Calculated properties

optB88-vdW//rev-vdW-DF2 gives the elementary step HCOOH* → CHOH* + O* on F-covered Rh(111) with 9.9 preadsorbed F atoms per nm² (surface cell area 1.01 nm²) (remark: not checked against measurements) an energy of reaction with all species adsorbed separately of 0.98 eV.
r2SCAN+rVV10//rev-vdW-DF2 predicts that the reaction HI* → H* + I* on Si-terminated CoSi2(111) precovered with 7.2 I per nm² (1.12 nm² cell) (remark: not checked against measurements) has an energy of reaction with all species adsorbed separately of -0.49 eV.